gaseous GeCl3(NSi2H6) (name: trichloro(disilylamino)germane) was studied in PBE0-D3(BJ)//ωB97X-D3(BJ) (remark: not checked against measurements), where its vertical ionisation energy (VIE) equals 9.85 eV, its adiabatic ionization potential equals 9.28 eV, its vertical electron affinity (VEA) equals 0.33 eV, its adiabatic electron affinity equals 1.73 eV and its anion VDE equals 3.54 eV. Within ωB97M-V//ωB97X-D3(BJ), gaseous NbCl2 (name: niobium dichloride) (remark: not checked against measurements) is found to have a vertical ionisation energy (VIE) of 8.22 eV, an adiabatic ionization potential of 8.03 eV and a vertical electron affinity (VEA) of 1.39 eV. Within CCSD(T)//ωB97X-D3(BJ), gaseous TaH2F (name: fluorodihydridotantalum) (remark: not checked against measurements) is found to have a vertical ionisation energy (VIE) of 8.16 eV, an adiabatic ionization potential of 7.91 eV and a vertical electron affinity (VEA) of 0.67 eV. gaseous N2H2 (name: diazene) was studied in PBE0-D3(BJ)//ωB97X-D3(BJ), where its vertical ionisation energy (VIE) equals 10.13 eV and its adiabatic ionization potential equals 9.40 eV. Within B2GP-PLYP-D3(BJ)//ωB97X-D3(BJ), gaseous CMe (name: methylcarbon) (remark: not checked against measurements) is found to have a vertical ionisation energy (VIE) of 8.78 eV, an adiabatic ionization potential of 8.51 eV, a vertical electron affinity (VEA) of 0.15 eV and an anion VDE of 0.63 eV. gaseous MoO2Cl2(py) (name: dichlorodioxo(pyridine)molybdenum) was studied in PBE0-D3(BJ)//ωB97X-D3(BJ) (remark: not checked against measurements), where its vertical ionisation energy (VIE) equals 10.01 eV, its IE_ad (rearranged cation structure) equals 9.09 eV, its vertical electron affinity (VEA) equals 1.67 eV, its adiabatic electron affinity equals 2.16 eV and its anion VDE equals 2.54 eV. gaseous MoMeCl2 (name: dichloro(methyl)molybdenum) was studied in ωB97M-V//ωB97X-D3(BJ) (remark: not checked against measurements), where its vertical ionisation energy (VIE) equals 8.69 eV, its adiabatic ionization potential equals 8.46 eV, its vertical electron affinity (VEA) equals 1.39 eV, its adiabatic electron affinity equals 2.11 eV and its anion VDE equals 2.63 eV. gaseous Zr(NHMe)(OMe)3 (name: trimethoxo(methylamido)zirconium) was studied in PBE0-D3(BJ)//ωB97X-D3(BJ) (remark: not checked against measurements), where its vertical ionisation energy (VIE) equals 7.97 eV and its adiabatic ionization potential equals 7.38 eV. gaseous V(OiPr) (name: isopropoxovanadium) was studied in PBE0-D3(BJ)//ωB97X-D3(BJ) (remark: not checked against measurements), where its vertical ionisation energy (VIE) equals 6.59 eV, its adiabatic ionization potential equals 6.34 eV, its vertical electron affinity (VEA) equals 0.49 eV, its adiabatic electron affinity equals 0.57 eV and its anion VDE equals 0.61 eV. gaseous RhF2(NH2) (name: amidodifluororhodium) was studied in ωB97M-V//ωB97X-D3(BJ) (remark: not checked against measurements; a ground state's spin is unsure), where its vertical ionisation energy (VIE) equals 10.13 eV, its adiabatic ionization potential equals 9.81 eV, its vertical electron affinity (VEA) equals 2.26 eV and its adiabatic electron affinity equals 2.71 eV. Within ωB97M-V//ωB97X-D3(BJ), gaseous TiOF2 (name: difluorooxotitanium) (remark: not checked against measurements; unsure, as CCSD(T) disagrees) is found to have a vertical ionisation energy (VIE) of 12.39 eV. gaseous SiPh(OMe) (name: methoxo(phenyl)silicon) was studied in CCSD(T)//ωB97X-D3(BJ) (remark: not checked against measurements), where its vertical ionisation energy (VIE) equals 8.26 eV, its adiabatic ionization potential equals 7.78 eV, its vertical electron affinity (VEA) equals 0.34 eV, its adiabatic electron affinity equals 0.53 eV and its anion VDE equals 0.61 eV. gaseous ZrFCl2 (name: dichlorofluorozirconium) was studied in B2GP-PLYP-D3(BJ)//ωB97X-D3(BJ), where its vertical ionisation energy (VIE) equals 8.10 eV. Within PBE0-D3(BJ)//ωB97X-D3(BJ), gaseous NbOBr (name: bromooxoniobium) (remark: not checked against measurements) is found to have a vertical ionisation energy (VIE) of 7.98 eV, an adiabatic ionization potential of 7.84 eV, a vertical electron affinity (VEA) of 1.55 eV, an adiabatic electron affinity of 1.73 eV and an anion VDE of 1.90 eV. Within r²SCAN-D4//ωB97X-D3(BJ), gaseous CoEt(CO)3 (name: tricarbonyl(ethyl)cobalt) (remark: not checked against measurements; the double hybrid and the other functionals disagree) is found to have a vertical ionisation energy (VIE) of 7.99 eV, an adiabatic ionization potential of 7.54 eV and an adiabatic electron affinity (rearranged anion) of 1.50 eV. gaseous Ta(NtBu)Br2 (name: dibromo(tert-butylimido)tantalum) was studied in B2GP-PLYP-D3(BJ)//ωB97X-D3(BJ) (remark: not checked against measurements), where its vertical ionisation energy (VIE) equals 7.84 eV, its adiabatic ionization potential equals 7.38 eV and its vertical electron affinity (VEA) equals 1.41 eV. Within ωB97M-V//ωB97X-D3(BJ), gaseous SbOBr3 (name: tribromooxoantimony) (remark: not checked against measurements) is found to have a vertical ionisation energy (VIE) of 10.34 eV, an adiabatic ionization potential of 9.71 eV, a vertical electron affinity (VEA) of 2.15 eV, an adiabatic electron affinity of 3.20 eV and an anion VDE of 4.08 eV. Within r²SCAN-D4//ωB97X-D3(BJ), gaseous MnH(CO)5 (name: pentacarbonylhydridomanganese) (remark: not checked against measurements; the double hybrid and the other functionals disagree) is found to have a vertical ionisation energy (VIE) of 9.12 eV and an adiabatic ionization potential of 8.87 eV. gaseous BiS (name: bismuth monosulfide) was studied in r²SCAN-D4//ωB97X-D3(BJ) (remark: not checked against measurements), where its vertical ionisation energy (VIE) equals 7.84 eV, its adiabatic ionization potential equals 7.89 eV, its vertical electron affinity (VEA) equals 1.49 eV, its adiabatic electron affinity equals 1.68 eV and its anion VDE equals 1.65 eV. Within ωB97M-V//ωB97X-D3(BJ), gaseous Ti(NMe2) (name: (dimethylamido)titanium) (remark: not checked against measurements; a ground state's spin is unsure) is found to have a vertical ionisation energy (VIE) of 5.96 eV, an adiabatic ionization potential of 5.81 eV, a vertical electron affinity (VEA) of 0.70 eV and an adiabatic electron affinity of 0.77 eV. Within ωB97M-V//ωB97X-D3(BJ), gaseous AlH2 (name: aluminium dihydride) (remark: not checked against measurements) is found to have a vertical ionisation energy (VIE) of 7.75 eV, a vertical electron affinity (VEA) of 0.75 eV, an adiabatic electron affinity of 1.11 eV and an anion VDE of 1.38 eV. Within PBE0-D3(BJ)//ωB97X-D3(BJ), gaseous PbF4 (name: lead tetrafluoride) (remark: not checked against measurements) is found to have a vertical ionisation energy (VIE) of 14.33 eV, an adiabatic ionization potential of 13.34 eV, a vertical electron affinity (VEA) of 3.28 eV, an adiabatic electron affinity of 4.08 eV and an anion VDE of 4.81 eV. gaseous InMe(OMe)2 (name: dimethoxo(methyl)indium) was studied in ωB97M-V//ωB97X-D3(BJ) (remark: not checked against measurements), where its vertical ionisation energy (VIE) equals 9.39 eV, its adiabatic ionization potential equals 8.48 eV, its adiabatic electron affinity equals 0.95 eV and its anion VDE equals 1.91 eV. Within r²SCAN-D4//ωB97X-D3(BJ), gaseous Si(CF3)Cl2 (name: dichloro(trifluoromethyl)silicon) (remark: not checked against measurements) is found to have a vertical ionisation energy (VIE) of 9.33 eV, an adiabatic ionization potential of 8.30 eV, a vertical electron affinity (VEA) of 1.86 eV and an anion VDE of 3.52 eV. gaseous AsH(OMe) (name: hydrido(methoxo)arsenic) was studied in r²SCAN-D4//ωB97X-D3(BJ) (remark: not checked against measurements), where its vertical ionisation energy (VIE) equals 8.22 eV, its adiabatic ionization potential equals 8.04 eV, its vertical electron affinity (VEA) equals 0.67 eV, its adiabatic electron affinity equals 0.95 eV and its anion VDE equals 1.13 eV. gaseous CuCl(vtms) (name: chloro(vinyltrimethylsilane)copper) was studied in ωB97M-V//ωB97X-D3(BJ) (remark: not checked against measurements; the double hybrid and the other functionals disagree), where its vertical ionisation energy (VIE) equals 9.21 eV and its IE_ad (rearranged cation structure) equals 8.78 eV. Within CCSD(T)//ωB97X-D3(BJ), gaseous HfOI2 (name: diiodooxohafnium) (remark: not checked against measurements) is found to have a vertical ionisation energy (VIE) of 9.94 eV, an adiabatic ionization potential of 9.43 eV and an adiabatic electron affinity of 2.29 eV. gaseous Ge(allyl)Me3 (name: (allyl)trimethylgermane) was studied in PBE0-D3(BJ)//ωB97X-D3(BJ) (remark: not checked against measurements), where its vertical ionisation energy (VIE) equals 8.54 eV and its adiabatic ionization potential equals 7.80 eV. Within ωB97M-V//ωB97X-D3(BJ), gaseous VO(NH2)2 (name: diamidooxovanadium) (remark: not checked against measurements; unsure, as CCSD(T) disagrees) is found to have a vertical ionisation energy (VIE) of 8.31 eV and an adiabatic ionization potential of 8.02 eV. gaseous SbHMe (name: hydrido(methyl)antimony) was studied in B2GP-PLYP-D3(BJ)//ωB97X-D3(BJ) (remark: not checked against measurements), where its vertical ionisation energy (VIE) equals 8.01 eV, its adiabatic ionization potential equals 7.98 eV, its vertical electron affinity (VEA) equals 0.94 eV, its adiabatic electron affinity equals 1.00 eV and its anion VDE equals 0.99 eV. Within B2GP-PLYP-D3(BJ)//ωB97X-D3(BJ), gaseous GeO(OH) (name: hydroxooxogermanium) (remark: not checked against measurements) is found to have a vertical ionisation energy (VIE) of 10.53 eV, an adiabatic ionization potential of 9.04 eV, a vertical electron affinity (VEA) of 2.96 eV, an adiabatic electron affinity of 3.17 eV and an anion VDE of 3.35 eV. Within B2GP-PLYP-D3(BJ)//ωB97X-D3(BJ), gaseous InMe2(OCH2CF3) (name: dimethyl(2,2,2-trifluoroethoxo)indium) (remark: not checked against measurements) is found to have a vertical ionisation energy (VIE) of 9.66 eV, an adiabatic ionization potential of 8.74 eV, an adiabatic electron affinity of 0.73 eV and an anion VDE of 1.76 eV.